Computed values

- Y2CI2 in R-3m, Ge_C center, 1 out of 7: rVV10 substitution energy E_sub -0.4 eV
- Tl2InTiCl6 in R-3, Pt_Ti center, 1 out of 4: PBEsol (remark: doubtful) substitution energy E_sub 4.5 eV
- HfPtS2Se2 in P-3m1, I substituting for Se, 1 in 8: LDA (remark: doubtful: it includes the strain energy of another functional's geometry) substitution energy E_sub 0.5 eV
- Ta4V3Rh in P4/mmm, W_Ta center, 1 out of 16: HSE06 (remark: doubtful: it includes the strain energy of another functional's geometry) substitution energy E_sub 0.1 eV
- TaSn4Se10 in P-3m1, Te substituting for Se (site 2 of 5), 1 in 30: HSE06+D3(BJ) substitution energy E_sub 0.7 eV
- In2Ga2P3As in Fmm2, Sn substituting for Ga, 1 in 8: PBEsol (remark: doubtful) substitution energy E_sub 1.2 eV
- InClBr2 in P1, Se_Cl center (site 2 of 2), 1 out of 8: rVV10 substitution energy E_sub 2.3 eV
- Cs2TeO2F4 in C2/m, N_O center, 1 out of 8: HSE06 substitution energy E_sub 4.9 eV
- orthorhombic magnesium silicon nitride in Pna21, Sn_Si center, 1 out of 8: r2SCAN substitution energy E_sub 4.2 eV
- Zn5S2SeTe2 in Cm, Cl substituting for S (site 1 of 2), 1 in 6: HSE06 (remark: doubtful: it includes the strain energy of another functional's geometry) substitution energy E_sub 1.8 eV
- Ta5WC6 in C2/m, Si substituting for C (next to 4 Ta and 2 W), 1 in 18: r2SCAN (remark: doubtful) substitution energy E_sub 3.3 eV
- Nb2WS4Se2, P_Se center in a sheet, 1 out of 8: PBEsol substitution energy E_sub 1.6 eV
- A15 Mo3Ge, Zr_Mo center, 1 out of 24: r2SCAN+SOC substitution energy E_sub -0.5 eV
- Ta2Nb3VC3 in P3m1, Ti_V center, 1 out of 4: r2SCAN substitution energy E_sub -0.5 eV
- Cu3Au-type TiPt3, Mg_Ti center, 1 out of 8: r2SCAN (remark: doubtful) substitution energy E_sub 0.1 eV
- MgTaNi2 in P4/mmm, Zr substituting for Ta, 1 in 8: r2SCAN+SOC (remark: doubtful: it includes the strain energy of another functional's geometry) substitution energy E_sub -0.2 eV